NH2NH* → NHNH* + H* on Mo(111) | RPBE//rev-vdW-DF2 (remark: not checked against measurements) | reaction energy E_rxn, non-interacting separate adsorbates -0.16 eV
SiHF2* → SiF2* + H* on the Si-terminated C54-TiSi2(111) surface | rev-vdW-DF2 (remark: not checked against measurements) | reaction energy E_rxn, non-interacting separate adsorbates -0.12 eV
bare TiN(100), reaction Hf(NMe2)4 → Hf(NMe2)3* + NMe2* (Hf(NMe2)4 = tetrakis(dimethylamido)hafnium), 1.16 nm² cell | r²SCAN+rVV10 (remark: not checked against measurements) | E(adsorbed products) − E(separated reactants) -2.35 eV
the reaction MoO2I2* → MoOI2* + O* on Si-terminated tetragonal MoSi2(112) | rev-vdW-DF2 (remark: this method puts whole depositions too far uphill; the surface itself rearranges) | reaction energy E_rxn, non-interacting separate adsorbates -0.68 eV
CH2CHCH2* → CH2CHCH* + H* on Si-precovered Co/Si-terminated CoSi(100) (13.7 Si/nm²), lateral cell area: 1.17 nm² | RPBE//rev-vdW-DF2 (remark: not checked against measurements; the surface itself rearranges; the layer rearranges into a higher form than its reference, and a lower one may exist) | reaction energy E_rxn, non-interacting separate adsorbates -0.02 eV
clean Ge(001)-2×1, reaction Si (adatom) + Ge (top layer) → Si (top layer) + Ge (adatom) (an adatom's exchange into the top layer), 2.56 nm² cell | rev-vdW-DF2//r²SCAN+rVV10 (remark: not checked against measurements) | net energy change on reaction, ΔE -0.14 eV | E_rxn to the product, at the best site located -0.29 eV
clean anatase TiO2 (101) slab, etch step *TiCl + HCl(g) → *TiCl-Cl + H (on 1 O) (HCl splitting its H-Cl bond; once the site has reacted with 1 HCl), A = 1.16 nm² per surface cell | HSE06-D3(BJ)//r²SCAN+rVV10 (remark: not checked against measurements; other bonds change too; the product isn't quite the equation's) | product energy with respect to the separated reactants -1.11 eV
elementary step *SiH → *H + *Si on Ru(10-11) | rev-vdW-DF2 (remark: not checked against measurements) | reaction energy E_rxn, non-interacting separate adsorbates -0.35 eV
N(CH3)2* → CH3NCH2* + H* on Rh(111) | r²SCAN+rVV10//rev-vdW-DF2 (remark: not checked against measurements; the slab's lower magnetic state isn't used) | reaction energy E_rxn, non-interacting separate adsorbates -0.35 eV
reaction WH2(Cp)* → WH2* + (Cp)* on W(110) | rev-vdW-DF2 (remark: this method puts whole depositions too far uphill) | reaction energy E_rxn, non-interacting separate adsorbates 0.01 eV
surface reaction CHNCH_ads → HCN_ads + CH_ads at the Al/Ir-terminated (110) surface of IrAl | optB88-vdW//rev-vdW-DF2 (remark: not checked against measurements) | reaction energy E_rxn, non-interacting separate adsorbates 0.58 eV
Al(CH2CHCH2)Cl* → Al(CH2CHCH2)* + Cl* on Al/Rh-terminated RhAl(110) | optB88-vdW//rev-vdW-DF2 (remark: this method puts whole depositions too far uphill) | reaction energy E_rxn, non-interacting separate adsorbates 0.48 eV
bare platinum(111), reaction BuSH → SBu* + H* (by S-H scission; BuSH = butanethiol), slab cell with a surface area of 1.07 nm² | RPBE//r²SCAN+rVV10 (remark: not checked against measurements; its electronic state is in doubt) | E(adsorbed products) − E(separated reactants) -0.80 eV
disordered RuO2 layer on Ru(0001), with 3.8 OH per nm² (a model of ruthenium's native oxide), reaction RuO4 → RuO3* + O*, 1.57 nm² cell | rev-vdW-DF2//r²SCAN+rVV10 (remark: not checked against measurements; its electronic state is in doubt; one patch of a glass that a learned potential made) | E(adsorbed products) − E(separated reactants) -1.21 eV
elementary step CH3NH2* + * → CH3NH* + H* on θ-CuAl2(001) with Al termination | r²SCAN+rVV10//rev-vdW-DF2 (remark: not checked against measurements) | reaction energy E_rxn, non-interacting separate adsorbates -0.36 eV
H-terminated Ge(110), reaction H* + H* → H2(g) (recombinative desorption) at two top atoms that surface each other across a trough (Ge-H and Ge-H), lateral cell area of 1.36 nm² | rev-vdW-DF2//r²SCAN+rVV10 (remark: not checked against measurements) | energy of reaction to the separated products 1.40 eV | energy change of reaction up to the adsorbed products 1.37 eV | energy cost of desorbing the gaseous product from the surface 0.03 eV
a-SiO2, reaction Si-O + HBr → Si-Br + H-O of one molecule with one Si-O bond, single reaction site picked for a low TS: breaking bond 1.63 Å, first shell of attacked Si 4 O, first shell of leaving O 2 Si, angle at leaving atom 122° | r²SCAN+rVV10 (remark: this method missed its lab check on reaction energies; a learned potential made the glass) | E(product) − E(empty glass) − E(free molecule) 0.46 eV
a-Ga2O3, reaction Ga-O + H2O → Ga-OH + H-O of one molecule with one Ga-O bond, single typical site: bond length 1.84 Å, Ga under attack with 4 O neighbors, departing O with 3 Ga neighbors and angles to the bond of 114° and 114° | r²SCAN on r²SCAN+rVV10 geometries (remark: the same calculation in r2SCAN+rVV10 missed its lab check on reaction energies; a learned potential made the glass; other bonds change too; the search is unsure in glasses with a metal; the attacked bond doesn't fully break) | E(product) − E(empty glass) − E(free molecule) 0.05 eV
the reaction CHNH* → HCN* + H* on Ni-terminated δ-Ni2Si(100) (axes b < a < c) | rev-vdW-DF2 (remark: not checked against measurements) | reaction energy E_rxn, non-interacting separate adsorbates 0.42 eV
the reaction CH3CHCH2* → CH3CHCH* + H* on Si-terminated NbSi2(10-12) | RPBE//rev-vdW-DF2 (remark: not checked against measurements) | reaction energy E_rxn, non-interacting separate adsorbates -0.23 eV
SiCl2F(a) → SiCl2(a) + F(a) on the Si-terminated (110) face of Mo5Si3 | optB88-vdW//rev-vdW-DF2 (remark: not checked against measurements) | reaction energy E_rxn, non-interacting separate adsorbates 0.00 eV
the reaction HCO* → CO* + H* on Ni(111) | r²SCAN+rVV10//rev-vdW-DF2 (remark: not checked against measurements) | reaction energy E_rxn, non-interacting separate adsorbates -1.22 eV
the reaction SiH2I* → SiH2* + I* on Si-terminated TiSi(210) (axes b < c < a) | RPBE//rev-vdW-DF2 (remark: not checked against measurements) | reaction energy E_rxn, non-interacting separate adsorbates 0.00 eV
bare copper(111), reaction [C6H6N]* + Ru(EtCp)2 → EtCp* + [C6H6N]Ru(EtCp) (Ru(EtCp)2 = bis(ethylcyclopentadienyl)ruthenium) at a full inhibitor layer of aniline (bound by aniline → C6H6N* + ½ H2; 5.4 per nm²), less one molecule per cell,, slab cell with a surface area of 1.48 nm² | r²SCAN+rVV10 (remark: not checked against measurements; a surface atom is drawn up, over an unknown barrier) | ΔE, separated reactants → separated products 4.37 eV